First-principles data

| Compound | Space group | Functional | Result |
|---|---|---|---|
| pyrite-type GeN₂ | - | r²SCAN | lattice thermal conductivity in its best direction at 300 K by the Boltzmann equation in r2SCAN 77.24 W/(m K) |
| SiTeS | P2₁/c, No. 14 | Boltzmann equation in r2SCAN+rVV10 | ratio of the best direction's lattice thermal conductivity to the worst's at 300 K by the Boltzmann equation in r2SCAN 4.06; lattice thermal conductivity in its worst direction at 300 K by the Boltzmann equation in r2SCAN 0.79 W/(m K); mean width of the phonons, as a share of their frequency, in r2SCAN with dispersion forces at 300 K 1.3 %; mean lattice thermal conductivity at 300 K by the Boltzmann equation in r2SCAN 1.91 W/(m K) |